the reaction CCC* → C2* + C* on Ru(0001) by rev-vdW-DF2 (remark: this method missed its lab check; only an estimate, as no saddle converged) -> activation barrier from the adsorbed reactant 1.35 eV
an O vacancy in amorphous In-Zn oxide (In:Zn = 1:2), 156-atom sample no. 2 by DD-PBE0 + transition-state theory with r2SCAN prefactors (remark: a learned potential made the glass; not checked against measurements; corrected for the glass's own relaxation) -> activation energy of the defect's diffusivity (charge +2, 100 to 400 °C) 1.16 eV, log10 of the diffusivity's Arrhenius prefactor in cm²/s (charge +2, 100 to 400 °C) -0.5
single gas-phase pair of neutral Pd and Au atoms, minimum-energy electronic state among those found by scalar-relativistic r2SCAN -> energy of the next electron configuration found above the lowest (2 Å apart) 0.37 eV, energy of the next electron configuration found above the lowest (2.2 Å apart) 0.33 eV, energy of the next electron configuration found above the lowest (2.4 Å apart) 0.31 eV
adsorbate-free Cu$_{2}$O(111), ordered monolayer of the carboxylic acid C3H6O2 (R-COOH → RCOO* + H*, R = ethyl, H* on a surface anion), 3.23 molecules/nm², 1 per cell by r2SCAN+rVV10 on rev-vdW-DF2 geometries (remark: this kind of calculation missed its lab check; such changes were mostly too negative; a non-stoichiometric surface may be more stable; protons moved, so the layer isn't quite the equation's product; includes a rearrangement of the surface) -> change in work function on coating (the step in the vacuum level, with no band bending) -1.55 eV
loss of one Br atom from adsorbed TaBr$_{5}$ to the surface, forming TaBr$_{4}$* and Br*, on Al-terminated Al$_{3}$Ta(110) by RPBE//rev-vdW-DF2 (remark: the program warned about an electronic state) -> activation barrier from the adsorbed reactant 0.19 eV, energy of the transition state relative to the gas-phase reactant -0.73 eV
nitrided Si(110)/SiO$_{2}$ stack, O atom (bonded to 2 Si at 1.62 to 1.66 Å with an angle of 145°; 3.4 Å from the defect's centre; 0.5 Å into the amorphous SiO2 from the interface) at a Si dangling bond (backed by three Si, a centre of the Pb family) (charge 0; spin moment 1 μB; 1.0 Å into the Si from the interface) in a stack by PBEsol ΔSCF on HSE06 geometries (remark: atoms' shifts narrowly missed their lab check; one small model of the interface; the mean of any spin-split line) -> core-level O 1s binding-energy shift (relative to the mean line inside the amorphous SiO2 without the defect) -0.72 eV
gaseous WHF5⁻, doublet, anion of: pentafluorohydridotungsten by ωB97X-D3(BJ) -> Hirshfeld charge on the W atom 0.57 e, Hirshfeld charge on the H atom -0.18 e, least positive Hirshfeld charge on one F atom -0.34 e, most positive Hirshfeld charge on one F atom -0.23 e, Hirshfeld spin population on the W atom 0.81, Hirshfeld spin population on the H atom 0.01
OH-terminated amorphous Al$_{2}$O$_{3}$ (7.2 OH nm⁻²), reaction [C2H3O2]* + MoO2Br2 → Br* + [C2H3O2]MoO2Br* at a full inhibitor layer of acetic acid (bound by AcOH + OH* → C2H3O2* + H2O; 5.4 per nm²), cell footprint 1.11 nm², gas pressure set to 10 Pa by transition-state theory on ωB97M-V//r2SCAN+rVV10 (remark: not checked against measurements; from a constrained structure, not a true saddle; one patch of a glass that a learned potential made; the reference layer relaxed to a lower form; the slab has a lower form; with estimated vibrations) -> log10 of the rate constant of the reaction from the adsorbed state in s⁻¹ (400 °C) 2.0
Al(CH$_{3}$)$_{2}$F/Mo(110) by RPBE//rev-vdW-DF2 (remark: the same calculation in rev-vdW-DF2 missed its lab check on binding energies; a pose with a barely broken bond is lower; some starts fell apart, so it may be short-lived) -> harmonic free energy of adsorption at 10 Pa (200 °C) 0.53 eV, harmonic free energy of adsorption at 10 Pa (300 °C) 0.81 eV, harmonic free energy of adsorption at 10 Pa (400 °C) 1.09 eV
wurtzite GaN, complex of Si replacing Ga and the H interstitial, global-minimum configuration found for each charge state by HSE06 (remark: not checked against measurements) -> change in formation energy at a hydrostatic volume change of -1.5% (charge 0) -52 meV, change in formation energy at a hydrostatic volume change of +1.5% (charge 0) 50 meV, change in formation energy at -2% biaxial strain in the (001) plane (charge 0) -178 meV, change in formation energy at +2% biaxial strain in the (001) plane (charge 0) 156 meV, change in formation energy at -1% strain under uniaxial stress along [100] in the most favourable orientation (charge 0) -38 meV, change in formation energy at +1% strain under uniaxial stress along [100] in the most favourable orientation (charge 0) 10 meV
cubic AlP (F$\bar{4}$3m), In_Al at the (111) intrinsic stacking fault, charge state 0 by PBEsol on rescaled r2SCAN geometries (VASP) (remark: not checked against measurements) -> segregation energy (on the site nearest the fault plane, negative if bound) -0.009 eV, segregation energy (on the lowest site near the fault, negative if bound) -0.015 eV
gaseous Ru(CO)(PH3), name: carbonyl(phosphine)ruthenium by B2GP-PLYP-D3(BJ)//ωB97X-D3(BJ) (remark: not checked against measurements) -> anion vertical detachment energy 1.51 eV